Relaxed structures from a DFT study of Cl on O's site in amorphous Ga-Zn oxide (Ga:Zn = 2:1)

They can include metastable forms and reference structures, such as a clean host or a free molecule. Learned potentials proposed many of the starting structures, and made any amorphous part.

A periodic cell (ClGa48O95Zn24, charge +1), relaxed in r2SCAN:
168
Lattice="12.7984 0 0 0 12.7984 0 0 0 12.7984" pbc="T T T"
Ga 8.321 3.214 0.098
Zn 3.722 10.43 0.055
Ga 12.582 4.833 0.152
O 7.708 9.309 0.178
O 10.221 1.599 0.449
O 6.608 4.153 0.415
Ga 3.392 1.287 0.721
Zn 12.564 7.958 0.85
Ga 9.696 12.608 0.761
O 5.276 1.41 0.947
O 8.995 6.625 0.935
O 5.266 11.083 0.912
O 9.695 4.116 1.07
Zn 3.034 4.486 1.149
Ga 4.602 7.415 1.099
O 12.344 3.118 1.195
Zn 7.233 5.836 1.247
O 7.838 12.561 1.201
Zn 9.083 8.55 1.421
Ga 6.536 9.914 1.494
O 2.86 12.533 1.516
O 2.463 2.649 1.555
O 12.097 6.046 1.565
O 10.975 8.949 1.688
Ga 5.968 2.953 1.768
Ga 10.647 2.758 1.863
O 3.882 6.039 2.031
O 7.722 2.525 2.085
Zn 10.279 5.676 2.167
O 10.672 12.123 2.196
O 1.115 7.842 2.299
O 5.637 8.458 2.259
Zn 1.114 12.512 2.254
Ga 11.496 10.573 2.512
O 0.553 10.695 2.513
Zn 4.107 11.566 2.522
Ga 0.95 2.772 2.584
O 4.781 3.698 2.938
O 7.603 10.49 2.892
Ga 7.243 12.3 2.952
O 0.297 1.167 3.124
O 6.712 5.809 3.059
Ga 0.495 6.288 3.149
O 3.42 9.822 3.098
Ga 1.626 9.344 3.185
O 0.634 4.404 3.341
O 8.688 8.082 3.527
O 5.486 12.385 3.532
O 10.304 2.337 3.567
Ga 4.932 5.648 3.57
Zn 10.619 8.198 3.71
Ga 8.445 2.349 3.784
O 9.613 5.386 3.96
Ga 4.792 8.907 3.952
O 8.164 0.529 4.088
Ga 8.047 6.375 4.167
O 11.873 6.916 4.243
O 11.133 9.949 4.223
Zn 11.568 1.036 4.293
Ga 4.06 3.193 4.618
O 4.546 7.249 4.623
Zn 7.738 9.46 4.622
O 2.258 2.927 4.684
O 1.614 6.222 4.731
O 2.78 12.494 4.851
O 7.716 3.402 5.036
O 1.527 9.248 5.023
Ga 4.592 0.035 5.07
O 5.86 9.831 5.101
O 5.11 1.822 5.197
Ga 10.954 5.668 5.241
Ga 1.174 4.44 5.26
O 4.51 4.862 5.264
O 10.564 12.346 5.61
Zn 1.819 1.221 5.669
Zn 8.595 12.464 5.727
O 12.118 4.408 5.811
O 7.379 6.802 5.762
Zn 1.964 11.005 5.793
O 12.731 1.465 5.907
Ga 1.499 7.653 5.887
Ga 11.322 10.614 5.88
Ga 6.696 2.453 6.157
Ga 4.344 6.423 6.315
O 7.978 10.673 6.397
O 0.1 11.367 6.507
O 10.179 6.636 6.641
O 5.044 12.27 6.737
O 7.642 0.984 6.823
Ga 6.007 10.694 6.825
Ga 11.644 0.39 6.902
O 1.777 4.504 7.079
O 2.857 7.185 7.08
Ga 8.392 6.478 7.201
O 0.208 7.406 7.199
O 10.564 9.565 7.16
O 10.467 1.809 7.274
Zn 11.611 3.306 7.253
O 2.835 1.643 7.356
Ga 11.303 7.924 7.517
O 5.711 3.019 7.559
O 5.012 9.283 7.727
O 2.302 10.67 7.678
Zn 4.688 1.303 7.778
O 5.444 6.361 7.814
Ga 8.928 1.292 8.078
Zn 1.507 6.16 8.127
Ga 2.108 3.077 8.164
O 7.929 7.966 8.299
Ga 8.525 10.788 8.263
O 8.078 5.117 8.381
Ga 0.648 11.236 8.397
Zn 6.105 4.635 8.492
Ga 6.056 7.951 8.521
O 6.706 11.122 8.601
O 11.992 12.531 8.577
Ga 3.574 9.944 8.706
O 9.287 12.398 8.723
O 0.291 2.732 8.751
O 10.897 4.363 8.918
O 10.905 7.569 9.284
O 8.508 2.471 9.356
Ga 9.168 4.164 9.517
Ga 0.044 1.061 9.562
O 5.394 1.102 9.639
O 0.134 10.04 9.637
O 1.503 12.761 9.562
Ga 9.236 8.187 9.671
O 2.76 3.513 9.83
Ga 5.786 12.091 9.842
Ga 12.406 4.171 9.89
O 0.848 5.606 9.898
O 2.78 8.746 9.924
O 8.943 9.963 9.885
O 4.094 11.337 9.893
Zn 6.851 2.296 10.261
O 5.851 3.986 10.331
O 5.713 8.217 10.318
Zn 10.406 12.388 10.298
O 11.385 1.25 10.637
Zn 12.29 7.134 10.583
Zn 4.155 2.473 10.7
Ga 2.729 12.298 10.809
O 3.87 6.024 10.922
Ga 3.997 7.822 10.936
Ga 1.269 9.511 10.915
Ga 2.42 4.864 11.094
O 8.695 7.233 11.108
O 8.873 4.372 11.37
O 6.659 11.948 11.444
O 12.57 3.464 11.549
Zn 8.208 10.731 11.563
O 3.394 0.943 11.702
Zn 7.006 7.901 11.729
Ga 5.337 4.931 11.823
O 11.401 5.851 11.791
O 2.196 10.842 11.841
O 0.396 8.232 11.869
O 7.545 1.803 12.013
O 9.799 11.718 11.983
Ga 9.602 5.93 12.068
Ga 11.842 1.925 12.297
O 3.919 3.821 12.293
Cl 0.314 0.146 12.748
O 1.583 5.186 12.726
O 5.903 6.593 12.74
O 3.816 8.489 12.661
Ga 6.597 0.419 12.793

A periodic cell (ClGa48O95Zn24, charge +1), relaxed in HSE06:
168
Lattice="12.7984 0 0 0 12.7984 0 0 0 12.7984" pbc="T T T"
Ga 6.624 0.457 0.005
Ga 8.307 3.254 0.07
Ga 12.571 4.833 0.143
Zn 3.714 10.396 0.053
O 7.698 9.305 0.187
O 10.242 1.569 0.444
O 6.606 4.158 0.416
Ga 3.397 1.286 0.738
Ga 9.7 12.591 0.758
O 5.283 1.423 0.939
O 8.993 6.616 0.917
Zn 12.572 7.952 0.853
O 5.246 11.048 0.922
O 9.687 4.095 1.053
Zn 3.027 4.491 1.133
Ga 4.607 7.406 1.098
O 12.327 3.12 1.189
Zn 7.227 5.84 1.244
O 7.841 12.564 1.209
Zn 9.09 8.543 1.416
Ga 6.527 9.903 1.501
O 2.468 2.656 1.551
O 12.101 6.033 1.561
O 2.863 12.553 1.55
O 10.98 8.942 1.681
Ga 10.627 2.735 1.842
Ga 5.974 2.958 1.772
O 3.894 6.03 2.025
O 7.717 2.524 2.09
Zn 10.276 5.659 2.142
O 10.681 12.093 2.172
O 1.113 7.835 2.312
O 5.628 8.448 2.261
Zn 1.108 12.51 2.259
Ga 0.936 2.779 2.54
Ga 11.514 10.559 2.497
O 0.567 10.685 2.501
Zn 4.109 11.556 2.523
O 4.794 3.698 2.945
O 7.578 10.484 2.901
Ga 7.237 12.292 2.956
O 0.306 1.185 3.116
O 6.715 5.818 3.058
Ga 0.492 6.28 3.149
O 3.419 9.813 3.107
Ga 1.627 9.338 3.191
O 0.676 4.404 3.322
O 10.296 2.328 3.549
O 8.701 8.084 3.513
O 5.483 12.386 3.533
Ga 4.938 5.645 3.564
Zn 10.631 8.211 3.72
Ga 8.44 2.331 3.78
O 9.613 5.385 3.941
Ga 4.786 8.901 3.953
O 8.159 0.515 4.091
Ga 8.06 6.381 4.15
O 11.861 6.895 4.231
O 11.178 9.952 4.209
Zn 11.602 1.107 4.314
Ga 4.071 3.2 4.621
O 4.546 7.243 4.616
Zn 7.714 9.432 4.627
O 2.277 2.936 4.717
O 1.601 6.215 4.735
O 2.783 12.492 4.873
O 7.726 3.381 5.036
O 1.54 9.238 5.027
Ga 4.589 0.045 5.063
O 5.849 9.816 5.115
O 5.114 1.826 5.197
Ga 10.952 5.643 5.222
Ga 1.179 4.433 5.255
O 4.521 4.867 5.259
O 10.566 12.318 5.636
Zn 1.836 1.23 5.683
O 7.419 6.845 5.741
Zn 8.607 12.458 5.733
O 12.113 4.376 5.777
Zn 1.971 10.995 5.812
O 12.738 1.445 5.921
Ga 1.507 7.644 5.887
Ga 11.347 10.598 5.874
Ga 6.706 2.44 6.155
Ga 4.348 6.422 6.303
O 7.949 10.687 6.447
O 0.11 11.359 6.52
O 10.192 6.586 6.642
O 5.048 12.284 6.725
O 7.666 0.991 6.826
Ga 5.992 10.706 6.831
Ga 11.642 0.371 6.903
O 1.754 4.493 7.084
O 2.865 7.171 7.07
O 10.6 9.502 7.095
Ga 8.4 6.482 7.188
O 0.221 7.384 7.194
O 10.482 1.802 7.277
Zn 11.618 3.308 7.255
O 2.833 1.647 7.381
Ga 11.314 7.885 7.497
O 5.728 3.01 7.556
O 2.313 10.68 7.699
Zn 4.691 1.309 7.78
O 5.458 6.37 7.788
O 5.02 9.304 7.756
Ga 8.943 1.308 8.082
Zn 1.507 6.149 8.119
Ga 2.102 3.079 8.171
O 7.926 7.949 8.299
Ga 8.445 10.859 8.306
O 8.087 5.116 8.354
Ga 0.652 11.233 8.404
Zn 6.114 4.64 8.476
Ga 6.057 7.949 8.515
O 6.649 11.184 8.627
O 11.995 12.525 8.576
Ga 3.58 9.964 8.733
O 0.291 2.727 8.762
O 9.278 12.423 8.75
O 10.902 4.359 8.919
O 8.508 2.489 9.348
O 10.903 7.585 9.271
Ga 9.169 4.178 9.502
Ga 0.041 1.055 9.554
Ga 9.239 8.214 9.644
O 0.142 10.045 9.646
O 1.493 12.757 9.577
O 5.367 1.131 9.667
O 2.749 3.521 9.833
Ga 12.409 4.166 9.89
O 0.842 5.601 9.897
O 2.788 8.762 9.94
O 8.894 9.975 9.874
O 4.074 11.349 9.936
Ga 5.747 12.125 9.889
Zn 6.846 2.322 10.248
O 5.873 4.021 10.324
O 5.711 8.201 10.311
Zn 10.418 12.375 10.309
O 11.401 1.229 10.644
Zn 12.282 7.139 10.579
Zn 4.12 2.467 10.72
Ga 2.695 12.299 10.842
O 3.86 6.027 10.914
Ga 3.999 7.817 10.931
Ga 1.266 9.511 10.924
Ga 2.412 4.875 11.084
O 8.713 7.274 11.098
O 8.869 4.407 11.35
O 12.536 3.466 11.549
O 6.649 11.976 11.469
Zn 8.188 10.736 11.578
O 3.366 0.942 11.725
Zn 7.01 7.898 11.72
Ga 5.333 4.94 11.809
O 11.396 5.862 11.791
O 0.39 8.233 11.866
O 2.18 10.836 11.862
O 7.556 1.83 12.005
Ga 9.601 5.959 12.043
O 9.789 11.702 11.984
Ga 11.845 1.917 12.294
O 3.926 3.832 12.283
O 1.572 5.17 12.71
O 5.902 6.591 12.73
O 3.816 8.464 12.658
Cl 0.332 0.156 12.75

A periodic cell (Ga48O96Zn24), relaxed in r2SCAN:
168
Lattice="12.7984 0 0 0 12.7984 0 0 0 12.7984" pbc="T T T"
Ga 6.653 0.431 0.041
Ga 8.304 3.253 0.089
Ga 12.624 4.745 0.147
O 7.694 9.255 0.166
O 6.598 4.155 0.413
O 10.428 1.449 0.493
O 5.289 11.089 0.777
Ga 3.439 1.362 0.89
O 9.024 6.572 0.915
Zn 12.569 7.948 0.86
Ga 9.748 12.559 0.86
O 5.33 1.421 0.999
O 9.757 4.038 1.017
Ga 4.595 7.465 1.043
Zn 3.055 4.532 1.083
O 12.412 3.113 1.193
Zn 7.213 5.861 1.206
O 7.885 12.574 1.257
Zn 9.069 8.51 1.417
O 12.103 6.014 1.517
Ga 6.512 9.914 1.455
O 2.498 2.764 1.631
O 10.956 8.922 1.706
O 2.812 12.699 1.733
Ga 10.72 2.692 1.836
Ga 6.01 2.975 1.793
Zn 0.917 12.512 1.826
O 3.896 6.067 1.977
O 7.757 2.552 2.093
Zn 10.295 5.596 2.139
O 5.645 8.453 2.237
O 1.085 7.826 2.322
Zn 4.057 11.465 2.312
O 10.708 12.088 2.339
O 0.558 10.674 2.412
Ga 11.529 10.505 2.566
Ga 0.983 2.738 2.662
O 0.229 1.119 2.937
O 4.794 3.713 2.928
O 7.585 10.449 2.876
O 6.712 5.791 3.027
O 3.436 9.78 3.044
Ga 7.204 12.256 2.973
Ga 0.475 6.25 3.138
Ga 1.642 9.362 3.147
O 0.512 4.362 3.393
O 10.308 2.262 3.533
Ga 4.921 5.641 3.528
O 8.69 8.053 3.495
O 5.428 12.27 3.456
Zn 10.61 8.167 3.721
Ga 8.469 2.317 3.787
O 9.597 5.327 3.93
Ga 4.785 8.901 3.935
O 8.119 0.496 4.111
Zn 11.526 0.789 4.079
Ga 8.049 6.347 4.129
O 11.847 6.858 4.226
O 11.226 9.872 4.275
O 2.226 2.883 4.631
Ga 4.04 3.163 4.579
O 4.549 7.228 4.592
Zn 7.699 9.391 4.619
O 1.609 6.173 4.709
O 2.769 12.415 4.916
O 1.634 9.204 4.995
Ga 4.564 12.772 4.993
O 5.093 1.774 5.117
O 7.699 3.332 5.051
O 5.849 9.794 5.119
O 4.481 4.835 5.226
Ga 10.936 5.604 5.214
Ga 1.134 4.398 5.262
Zn 1.791 1.138 5.629
O 10.561 12.26 5.638
O 12.699 1.342 5.675
O 7.416 6.851 5.717
Zn 8.594 12.409 5.73
Ga 1.5 7.616 5.849
O 12.095 4.388 5.872
Ga 11.361 10.552 5.948
Zn 2.024 10.921 5.881
Ga 6.665 2.352 6.141
Ga 4.313 6.389 6.271
O 7.959 10.645 6.44
O 10.181 6.56 6.635
O 0.179 11.131 6.561
O 5.065 12.284 6.685
Ga 11.6 0.493 6.809
O 7.661 0.928 6.842
Ga 5.994 10.698 6.847
O 1.809 4.476 7.045
O 2.846 7.153 7.059
Ga 8.385 6.444 7.17
O 0.209 7.37 7.165
O 10.522 9.477 7.151
O 10.425 1.86 7.261
O 2.751 1.588 7.35
Zn 11.492 3.418 7.362
O 5.666 2.918 7.543
Ga 11.299 7.863 7.492
O 5.452 6.326 7.733
Zn 4.611 1.221 7.78
O 5.014 9.296 7.766
O 2.435 10.854 7.824
Ga 8.923 1.27 8.108
Ga 2.049 3.042 8.144
Zn 1.496 6.122 8.102
O 8.058 5.027 8.268
O 7.93 7.897 8.301
Ga 8.488 10.84 8.305
Zn 6.071 4.581 8.413
Ga 0.702 11.291 8.435
O 12.136 12.645 8.411
Ga 6.046 7.909 8.474
O 6.69 11.238 8.603
O 0.214 2.799 8.72
O 9.373 12.393 8.773
Ga 3.615 9.968 8.855
O 10.812 4.354 9.013
O 10.926 7.55 9.275
O 8.438 2.421 9.389
Ga 0 1.131 9.532
Ga 9.051 4.136 9.53
Ga 9.254 8.185 9.639
O 5.267 1.055 9.706
O 0.132 10.153 9.706
O 2.748 3.439 9.802
O 1.454 0.088 9.851
O 0.838 5.576 9.872
O 2.711 8.705 9.941
O 8.891 9.945 9.889
Ga 5.745 12.053 9.947
Ga 12.328 4.192 9.993
Zn 6.741 2.282 10.286
O 6.028 4.091 10.288
O 5.71 8.091 10.27
O 4.327 10.952 10.267
Zn 10.34 12.402 10.443
Zn 12.314 7.1 10.574
O 11.428 1.151 10.724
Zn 3.904 2.214 10.742
O 3.85 5.965 10.866
Ga 3.976 7.759 10.889
Ga 1.247 9.537 10.97
Ga 2.41 4.8 11.053
O 8.756 7.249 11.111
O 8.829 4.396 11.37
O 12.716 3.339 11.542
O 6.791 12.014 11.451
Zn 8.23 10.686 11.611
Ga 1.803 12.583 11.617
O 11.44 5.69 11.694
Zn 7.012 7.844 11.678
Ga 5.331 4.892 11.758
O 3.288 0.849 11.93
O 0.336 8.226 11.865
O 7.563 1.821 12.024
Ga 9.646 5.91 12.038
O 2.083 10.81 12.026
O 9.842 11.61 12.106
O 3.921 3.76 12.227
Zn 4.023 10.53 12.202
Ga 12.101 1.738 12.38
O 3.893 8.539 12.562
O 1.599 5.205 12.68
O 5.888 6.573 12.703
O 0.497 0.405 12.78

A periodic cell (ClGa48O95Zn24, charge -1), relaxed in r2SCAN:
168
Lattice="12.7984 0 0 0 12.7984 0 0 0 12.7984" pbc="T T T"
Ga 6.661 0.479 0
Ga 8.337 3.342 0.056
Ga 12.577 4.96 0.129
O 7.756 9.291 0.178
Cl 0.347 0.239 0.306
O 6.627 4.247 0.376
O 10.249 1.665 0.474
O 5.293 11.111 0.698
Zn 12.539 8.063 0.844
Ga 3.428 1.372 0.879
O 5.33 1.486 0.944
O 9.009 6.743 0.927
O 9.727 4.245 1.005
Ga 4.562 7.533 0.989
Ga 9.691 12.718 0.953
O 12.334 3.176 1.23
Zn 3.006 4.56 1.164
Zn 7.231 5.974 1.19
O 7.839 12.704 1.301
Ga 6.525 9.941 1.39
O 11.042 9.199 1.481
O 2.435 2.747 1.599
O 12.096 6.103 1.567
Zn 9.19 8.642 1.59
Ga 6.002 3.054 1.731
O 2.883 12.746 1.841
Ga 10.603 2.899 1.858
O 3.883 6.139 1.954
O 7.757 2.678 2.068
Zn 10.273 5.818 2.181
O 5.616 8.508 2.182
Zn 4.116 11.407 2.217
O 10.758 12.277 2.343
O 1.017 7.902 2.376
Ga 0.897 2.783 2.588
Ga 11.512 10.619 2.583
O 7.609 10.507 2.774
O 4.769 3.742 2.896
O 0.562 10.822 2.855
O 6.689 5.837 2.992
O 3.391 9.796 3.015
Ga 7.18 12.296 3.009
Zn 1.466 12.555 3.08
Ga 0.431 6.312 3.184
O 0.307 1.242 3.315
O 0.706 4.436 3.335
Ga 1.617 9.361 3.257
O 10.276 2.373 3.532
Ga 4.908 5.685 3.5
O 5.392 12.261 3.451
O 8.71 8.047 3.56
Ga 8.423 2.402 3.77
Zn 11.354 0.729 3.919
O 9.519 5.242 3.879
Ga 4.755 8.907 3.889
O 8.068 0.597 4.107
Ga 8.023 6.341 4.13
O 11.71 6.745 4.223
O 10.801 10.078 4.168
Zn 10.517 8.221 4.425
Zn 7.74 9.532 4.525
Ga 4.115 3.19 4.603
O 4.52 7.244 4.572
O 1.582 6.224 4.748
O 2.323 2.907 4.77
O 2.66 12.479 4.883
O 5.805 9.795 5.027
Ga 4.538 12.77 4.989
O 5.12 1.758 5.127
O 7.679 3.391 5.066
O 1.723 9.189 5.097
O 4.552 4.869 5.215
Ga 10.884 5.359 5.155
Ga 1.219 4.418 5.259
O 10.687 12.502 5.375
O 7.346 6.694 5.733
Zn 8.735 12.503 5.712
Zn 1.831 1.264 5.844
O 12.172 4.249 5.769
Ga 1.582 7.602 5.949
Zn 1.893 10.967 5.883
Ga 10.977 10.551 5.963
O 7.927 10.756 6.042
O 0.013 1.393 6.221
Ga 6.711 2.357 6.162
Ga 4.443 6.418 6.277
O 10.595 8.761 6.354
O 12.749 10.993 6.485
O 10.159 6.147 6.683
Ga 6.143 10.726 6.715
O 5.032 12.246 6.67
O 7.754 0.982 6.868
Ga 11.625 0.176 6.977
Zn 11.886 2.95 7.138
O 1.834 4.447 7.094
O 2.952 7.12 7.1
Ga 8.37 6.427 7.168
O 0.307 7.262 7.255
Ga 11.322 7.48 7.393
O 2.862 1.551 7.537
O 5.689 2.975 7.525
O 10.248 11.335 7.526
O 10.577 1.623 7.561
O 5.09 9.352 7.684
Zn 4.737 1.226 7.818
O 5.509 6.365 7.786
O 2.314 10.797 7.805
Ga 8.937 1.361 8.216
Ga 2.155 3.057 8.232
Zn 1.634 6.085 8.173
O 7.997 8.009 8.185
Ga 0.482 10.857 8.275
Ga 6.128 7.991 8.432
Zn 6.119 4.591 8.49
O 8.01 5.242 8.49
Ga 8.745 11.137 8.518
O 6.885 11.209 8.466
O 12.552 12.534 8.572
Ga 3.685 10.031 8.731
O 0.368 2.712 8.849
O 10.925 4.407 8.938
O 10.916 7.591 9.184
O 8.408 2.699 9.273
O 8.87 12.77 9.426
Ga 9.207 4.303 9.515
Ga 9.253 8.251 9.575
O 0.116 9.785 9.641
Ga 0.327 1.004 9.727
O 5.429 1.049 9.688
Ga 5.975 12.059 9.838
O 2.808 3.503 9.891
Ga 12.424 4.159 9.87
O 0.893 5.594 9.916
O 2.826 8.769 9.863
O 8.985 9.997 9.98
O 4.453 11.052 10.085
O 5.788 8.167 10.234
Zn 6.859 2.3 10.268
O 5.803 3.959 10.333
Zn 12.318 7.285 10.53
O 11.556 1.279 10.715
Zn 10.215 12.784 10.72
Zn 4.152 2.426 10.802
Ga 4.063 7.82 10.832
O 3.871 6.033 10.885
Ga 1.369 9.529 10.922
O 8.738 7.291 11.031
Ga 2.414 4.888 11.1
Ga 1.919 12.783 11.229
O 8.893 4.49 11.369
O 6.814 11.991 11.474
O 12.519 3.574 11.594
Zn 7.06 7.94 11.68
Zn 8.336 10.719 11.682
O 2.189 11.003 11.692
Ga 5.329 4.967 11.798
O 11.434 6.035 11.795
O 3.351 0.953 11.877
O 0.515 8.241 11.889
O 7.613 1.872 12.016
Zn 4.117 10.636 12.013
Ga 9.637 6.05 12.062
O 9.86 11.737 12.246
O 3.933 3.867 12.341
Ga 11.913 2.004 12.377
O 3.911 8.64 12.491
O 1.589 5.248 12.727
O 5.891 6.658 12.677

A periodic cell (ClGa48O95Zn24, charge -1), relaxed in HSE06:
168
Lattice="12.7984 0 0 0 12.7984 0 0 0 12.7984" pbc="T T T"
Ga 6.68 0.497 0.002
Ga 8.32 3.364 0.048
Ga 12.568 4.957 0.131
O 7.745 9.287 0.176
Cl 0.355 0.242 0.304
O 6.618 4.247 0.381
O 10.265 1.642 0.472
O 5.28 11.086 0.703
Zn 12.544 8.063 0.85
Ga 3.425 1.367 0.881
O 5.33 1.485 0.935
O 9.003 6.734 0.922
O 9.716 4.23 1.001
Ga 4.561 7.521 0.986
Ga 9.696 12.706 0.953
O 12.326 3.173 1.231
Zn 2.995 4.556 1.155
Zn 7.22 5.971 1.195
O 7.845 12.703 1.302
Ga 6.514 9.928 1.386
O 11.042 9.198 1.483
O 2.439 2.741 1.605
O 12.096 6.092 1.572
Zn 9.19 8.636 1.584
Ga 5.998 3.047 1.728
Ga 10.592 2.884 1.842
O 2.888 12.746 1.844
O 3.89 6.129 1.951
O 7.747 2.671 2.065
Zn 10.268 5.807 2.172
O 5.604 8.5 2.178
Zn 4.12 11.407 2.225
O 10.765 12.26 2.334
O 1.017 7.896 2.384
Ga 0.891 2.784 2.578
Ga 11.522 10.609 2.584
O 7.589 10.503 2.767
O 0.569 10.813 2.848
O 4.782 3.738 2.902
O 6.691 5.848 2.999
O 3.39 9.791 3.021
Ga 7.177 12.289 3.006
Zn 1.467 12.554 3.078
Ga 0.425 6.309 3.188
O 0.313 1.246 3.314
O 0.731 4.437 3.325
Ga 1.619 9.357 3.258
O 10.264 2.361 3.51
Ga 4.912 5.681 3.497
O 5.394 12.265 3.456
O 8.714 8.05 3.561
Ga 8.418 2.381 3.759
Zn 11.348 0.724 3.893
O 9.526 5.255 3.884
Ga 4.748 8.897 3.886
O 8.074 0.58 4.101
Ga 8.03 6.346 4.128
O 11.709 6.751 4.223
O 10.832 10.077 4.176
Zn 10.513 8.229 4.439
Zn 7.715 9.53 4.52
Ga 4.126 3.192 4.604
O 4.518 7.237 4.566
O 2.338 2.917 4.783
O 1.567 6.222 4.753
O 2.667 12.477 4.892
O 5.785 9.781 5.033
Ga 4.54 12.773 4.99
O 5.12 1.76 5.135
O 7.681 3.37 5.052
O 1.722 9.184 5.095
O 4.553 4.872 5.21
Ga 10.889 5.372 5.157
Ga 1.22 4.416 5.253
O 10.711 12.505 5.37
O 12.169 4.247 5.747
O 7.37 6.697 5.734
Zn 8.752 12.495 5.717
Zn 1.853 1.272 5.848
Ga 1.58 7.6 5.946
Zn 1.9 10.957 5.893
Ga 10.992 10.558 5.965
O 7.905 10.761 6.026
O 0.039 1.391 6.242
Ga 6.725 2.348 6.16
Ga 4.439 6.417 6.269
O 10.605 8.774 6.363
O 12.755 10.991 6.5
O 10.169 6.161 6.684
Ga 6.141 10.734 6.715
O 5.037 12.251 6.665
O 7.781 0.99 6.865
Ga 11.631 0.186 6.969
Zn 11.905 2.944 7.118
O 1.811 4.436 7.098
O 2.948 7.109 7.089
Ga 8.38 6.429 7.171
O 0.306 7.27 7.25
Ga 11.326 7.492 7.399
O 10.584 1.631 7.548
O 5.712 2.969 7.523
O 10.211 11.357 7.495
O 2.867 1.565 7.552
O 5.1 9.365 7.701
Zn 4.74 1.236 7.822
O 5.509 6.372 7.771
O 2.322 10.804 7.817
Ga 8.955 1.367 8.217
Ga 2.144 3.059 8.24
Zn 1.615 6.077 8.16
O 7.995 7.998 8.194
Ga 0.493 10.873 8.282
Ga 6.127 7.989 8.428
Zn 6.122 4.595 8.483
O 8.017 5.236 8.479
O 6.885 11.235 8.469
Ga 8.739 11.155 8.527
O 12.534 12.534 8.572
Ga 3.691 10.039 8.743
O 0.363 2.713 8.861
O 10.919 4.426 8.964
O 10.918 7.614 9.184
O 8.418 2.698 9.274
O 8.892 12.781 9.428
Ga 9.202 4.305 9.518
Ga 9.254 8.261 9.573
O 0.126 9.806 9.644
Ga 0.319 1.001 9.722
O 5.426 1.052 9.698
Ga 5.973 12.066 9.849
O 2.799 3.511 9.893
Ga 12.419 4.154 9.876
O 0.885 5.588 9.915
O 2.832 8.78 9.873
O 8.977 10.003 9.973
O 4.462 11.051 10.094
O 5.78 8.153 10.228
Zn 6.86 2.308 10.257
O 5.804 3.969 10.332
Zn 12.312 7.278 10.541
O 11.565 1.268 10.725
Zn 10.229 12.77 10.729
Zn 4.136 2.431 10.808
Ga 4.06 7.816 10.83
O 3.861 6.034 10.887
Ga 1.366 9.532 10.924
O 8.743 7.306 11.03
Ga 2.405 4.895 11.094
Ga 1.917 12.78 11.234
O 8.882 4.508 11.368
O 6.815 12.006 11.483
O 12.491 3.578 11.601
Zn 7.055 7.931 11.673
Zn 8.331 10.719 11.685
O 2.184 11.003 11.693
Ga 5.321 4.966 11.793
O 11.426 6.044 11.812
O 3.333 0.962 11.882
O 0.508 8.251 11.888
O 7.612 1.89 12.016
Zn 4.106 10.62 12.018
Ga 9.631 6.06 12.057
O 3.933 3.872 12.339
O 9.86 11.725 12.252
Ga 11.917 1.999 12.377
O 3.909 8.621 12.489
O 1.578 5.233 12.717
O 5.887 6.65 12.672
